DFT results

Within r2SCAN, Nb3ZrSi2Sn2 (P-6m2) is found to have a theoretical band gap of 0.00 eV. Within PBEsol, MnFe11Pt2Pd2 (Amm2) (-2.4% (100) biaxial strain, out-of-plane dimension fixed) is found to have a mean distance to the nearest neighbour of 2.480 Å, a shortest distance from Pd to its first shell of neighbours of 2.490 Å and a longest distance from Pd to its first shell of neighbours of 2.631 Å. Within r²SCAN+D3(BJ)-ATM, Y4SeO2 (R-3m) is found to have a volume of 19.4 Å³ per atom. Within r2SCAN, Sr2BiSbO6 (R-3) (in the unit cell of Ca2BiSbO6) is found to have a hole mass (harmonic mean over directions) of 0.986 m_e and a median energy of the optical transitions of 8.093 eV. MgCdSTe (Amm2) was studied in MS-B86bl, where its density of states within about 0.2 eV of the Fermi level equals 0.136 states/eV per atom. Within r²SCAN+D3(BJ), CdClI (C2/m) is found to have a hole mass (harmonic mean over directions) of 0.877 m_e, a shear modulus (Hill average) of 7.60 GPa, a Young's modulus (Hill average) of 20.24 GPa and a Poisson's ratio (Hill average) of 0.331. Hf6AlGa (P-6m2) was studied in PBEsol, where its theoretical band gap equals 0.00 eV. Within LDA, Ca2RhZnO6 (C2/m) (at 5 GPa) is found to have a net moment of 0.18 μB per atom. Hf2Ni2Au (P4/mbm) (-3% (100) biaxial strain, out-of-plane dimension fixed) was studied in r2SCAN, where its mean distance to the nearest neighbour equals 2.513 Å, its shortest distance from Au to its first shell of neighbours equals 2.676 Å and its longest distance from Au to its first shell of neighbours equals 3.169 Å. Within r2SCAN, La2PdAuAg4 (P1) (P1 order with 67% unlike pairs) is found to have a density of 9.760 g/cm³, a mean distance to the nearest neighbour of 2.903 Å, a lattice constant a of 8.047 Å, a lattice constant b of 8.071 Å and a lattice constant c of 9.256 Å. Within r²SCAN+D3(BJ), C18H10S4 (P-1) (remark: doubtful) is found to have a hole mass (harmonic mean over directions) of 2.103 m_e. MgGa2SiAs4 (Aem2) was studied in LC-ωPBE (remark: doubtful: it includes the strain energy of another functional's geometry), where its energy relative to the I-42m order equals 33.68 meV/atom.